With r2SCAN ΔSCF on r2SCAN+rVV10 geometries, we obtain for a surface Rh atom (bonded to 9 Rh, and to Zn of the adsorbate; level with the adsorbate-free surface's top heavy atom; one of 3 alike) beside the adsorbed product of the step ZnEt* → Zn* + Et* (earlier: ZnEt2 dissociates at its bond to Et) on bare Rh(111) (coverage 1.01 per nm²) (remark: its lab check passed, but had no case like this; the product may have lower forms) a Rh 3d5/2 binding energy (referenced to the Fermi level, calibrated to one measured line) of 306.77 eV, a ΔE<sub>B</sub>(Rh 3d5/2) relative to the substrate line of -0.45 eV, an initial-state part of BE(Rh 3d5/2) − BE(substrate Rh 3d5/2) of -0.54 eV and a Rh 3d5/2 final-state shift vs. the substrate line of 0.09 eV.